We ran HISS on Al$_{2}$CoRu$_{2}$(101) in No. 139 (film thickness 9.0 Å) and found that its work function is 3.86 eV.
We ran PBEsol on Ga$_{2}$AlIn$_{3}$Sb$_{6}$ in No. 157 and found that its longitudinal speed of sound in a polycrystal is 3.787 km/s, its transverse speed of sound in a polycrystal is 2.089 km/s and its elastic Debye temperature is 219.0 K.
We ran MS0 on a sheet of HfNbSnS6 in P312 (2 layers) and found that its calculated band gap is 0.00 eV.
We ran PET-OMAD-S (machine-learned potential) on Sc$_{4}$Y in No. 87 and found that its bulk modulus is 46 GPa.
We ran PBEsol on Zr$_{4}$Sb$_{2}$AsP in No. 164 (remark: without LO-TO splitting) and found that its highest zone-center phonon frequency is 380 cm⁻¹.
When Co$_{2}$RhMo(11$\bar{2}$0) in No. 156 (film thickness 5.3 Å) is calculated with HSE06, the net magnetic moment is 1.09 μB per atom.
We ran r²SCAN on Pt$_{4}$WMoSi$_{6}$ in No. 6 and found that its mean distance from Mo to its 10 nearest neighbours is 2.669 Å and its mean distance from W to its 10 nearest neighbours is 2.672 Å.
When Ga$_{2}$ZnSc$_{3}$ in No. 123 is calculated with r²SCAN, the density of states within about 0.4 eV of the Fermi level is 0.519 states/eV per atom.
We ran r2SCAN-L on Nb$_{3}$TiC$_{3}$ in No. 160 and found that its density of states within about 0.4 eV of the Fermi level is 0.494 states/eV per atom.
When Pt$_{2}$Pd$_{2}$CoFe$_{5}$ in No. 25 is calculated with r²SCAN, the net magnetic moment is 1.90 μB per atom.
We ran r2SCAN+SOC on the (110) surface of MgHfZrZn in P4mm (6.5 Å film) and found that its work function is 3.68 eV.
We ran PET-MAD-S 1.6 (machine-learned potential) on ZnY$_{6}$Se$_{5}$ in No. 12 and found that its bulk modulus is 70 GPa.
We ran r²SCAN on Al$_{4}$Mg$_{8}$Ca in No. 12 and found that its lattice constant a is 11.44 Å, its lattice constant b is 9.966 Å and its lattice constant c is 5.622 Å.
When a Ge atom occupying a C lattice site (GeC) in GaFeMn$_{2}$C in No. 10 (1 of 6 replaced) is calculated with r²SCAN, the lattice constant a is 3.865 Å, the lattice constant b is 4.000 Å, the lattice constant c is 4.017 Å, the mean distance from the doped site to its 6 nearest neighbours is 2.450 Å and the change in volume per atom is 3.195 %.
When neutral C in an interstitial position (C$_\text{i}$) in filled beta-Mn-type Ni$_{2}$Mo$_{3}$N (calculated in a cell of 24 atoms) is calculated with HSE06 (remark: doubtful: the average over energy may be far from the value at the Fermi level itself, and can even change the other way), the density of states within about 0.4 eV of the Fermi level is 0.351 states/eV per atom.
When IrTi$_{2}$Zr in No. 40 is calculated with HSE06, the density of states within about 0.4 eV of the Fermi level is 0.949 states/eV per atom.
We ran OFR2 on Pb$_{4}$S$_{7}$O in No. 146 and found that its density of states within about 0.4 eV of the Fermi level is 0.487 states/eV per atom.
When Zn substituting for Mg in Ba2MgAu in R3m (1 in 7) is calculated with r2SCAN+SOC, the substitution energy is -0.30 eV.
When a two-dimensional structure of Sn$_{7}$CdO$_{8}$ in No. 25 (2-layer slab) is calculated with r2SCAN+rVV10 (remark: doubtful), the electron affinity is 4.50 eV.
When Sn$_{2}$AgAu$_{3}$ in No. 63 is calculated with r2SCAN+SOC, the density of states within about 0.4 eV of the Fermi level is 0.363 states/eV per atom.
When Pt substituting for Ag (next to 12 Ag) in Ag2Al in P4/nmm (1 in 16) is calculated with HISS (remark: doubtful), the density of states within about 0.4 eV of the Fermi level is 0.298 states/eV per atom.
We ran HSE06 on VNaF$_{4}$(001) in No. 14 (film thickness 3.7 Å) and found that its ionization potential is 6.14 eV.
When a Be atom occupying a Bi lattice site (BeBi) in α-BFO (1 of 8 replaced) is calculated with r²SCAN, the net spin moment of the cell is 1 μB and the largest spin moment on one atom is 3.732 μB.
We ran vdW-DF3-opt1 on a Sb atom occupying a Si lattice site (SbSi) in AlCo$_{2}$Si$_{2}$ in No. 164 (1 of 18 replaced) and found that its density of states within about 0.4 eV of the Fermi level is 0.308 states/eV per atom.
When neutral antisite Mg on the S sublattice (MgS) in MgNaSO$_{4}$F in No. 15 (calculated in a cell of 32 atoms) is calculated with r²SCAN, the onset of strong absorption (10 per μm) is 8.353 eV, the reflectance at 589 nm is 2.697 %, the refractive index at 589 nm is 1.384, the extinction coefficient at 589 nm is 0.078, the refractive index at 193 nm is 1.625 and the extinction coefficient at 193 nm is 0.051.
When ReCoSr$_{2}$O$_{6}$(010) in No. 14 (film thickness 8.3 Å) is calculated with PBEsol (remark: not the ground state; doubtful), the net magnetic moment is 0.20 μB per atom.
When a Cl atom occupying a S lattice site (ClS) (site 7 of 8) in ordered Mg$_{0.25}$Zn$_{0.75}$S in No. 156 (1 of 24 replaced) is calculated with r²SCAN, the lattice constant a is 3.859 Å, the lattice constant c is 25.43 Å, the mean distance from the doped site to its 4 nearest neighbours is 2.584 Å and the change in volume per atom is 0.947 %.
When a neutral Si vacancy (site 1 of 2) in Sn3Si2 in Imma (30-atom cell, Sn-rich) is calculated with r²SCAN (remark: doubtful: a label or description may not fit the structure that was computed), the formation energy is 1.05 eV.
We ran r²SCAN on the neutral Ni vacancy (VNi) in NiGeP$_{3}$ in No. 9 (calculated in a cell of 30 atoms) and found that its density of states within about 0.4 eV of the Fermi level is 0.266 states/eV per atom.
We ran PBEsol on Sn$_{5}$AuP$_{4}$(100) in No. 139 (film thickness 7.8 Å) and found that its surface energy is 0.60 J/m².
We ran HSE06 on the (100) surface of LaIr2GeP in P4/nmm (4.1 Å film) and found that its calculated band gap is 0.00 eV.
We ran TM on Hf$_{5}$N$_{4}$ in No. 166 (remark: doubtful: it includes the strain energy of another functional's geometry) and found that its formation energy is -1.67 eV per atom.